Simulation summary

r2SCAN, against HSE06's band edges run on BaAl2S4 [Cccm], interstitial H finished: Hi donor level below the CBM = 2.20 eV, acceptor level above the VBM = 2.63 eV, min(ET − EV, EC − ET) for the deepest defect level = 2.20 eV
r2SCAN, against HSE06's band edges run on PaO5P [C2/c], point defect H_i finished: Hi donor level below the CBM = 1.34 eV, acceptor level above the VBM = 4.97 eV, min(ET − EV, EC − ET) for the deepest defect level = 1.34 eV
r2SCAN+rVV10, against HSE06's band edges run on W2Ba5O11 [C2/m], point defect H_i finished: Hi donor level below the CBM = 1.24 eV, acceptor level above the VBM = 2.99 eV, min(ET − EV, EC − ET) for the deepest defect level = 1.24 eV
r2SCAN, against HSE06's band edges run on Sr2KBr5 [I4/mcm], point defect H_i finished: Hi donor level below the CBM = 2.44 eV, acceptor level above the VBM = 3.03 eV, min(ET − EV, EC − ET) for the deepest defect level = 2.44 eV
r2SCAN+rVV10, against HSE06's band edges run on Li2SiS3 [Cmc2_1], point defect H_i finished: Hi donor level below the CBM = 1.92 eV, acceptor level above the VBM = 2.20 eV, min(ET − EV, EC − ET) for the deepest defect level = 1.92 eV
r2SCAN+rVV10, against HSE06's band edges run on Pb2CsF5 [I4/mmm], point defect H_i finished: Hi donor level below the CBM = 1.60 eV, acceptor level above the VBM = 3.17 eV, min(ET − EV, EC − ET) for the deepest defect level = 1.60 eV
r2SCAN, against HSE06's band edges run on ScYS3 [Pnma], point defect H_i finished: Hi donor level below the CBM = 0.92 eV, acceptor level above the VBM = 1.84 eV, min(ET − EV, EC − ET) for the deepest defect level = 0.92 eV
r2SCAN, against HSE06's band edges run on K3Br2Cl [P-3m1], point defect H_i finished: Hi donor level below the CBM = 2.49 eV, acceptor level above the VBM = 3.64 eV, min(ET − EV, EC − ET) for the deepest defect level = 2.49 eV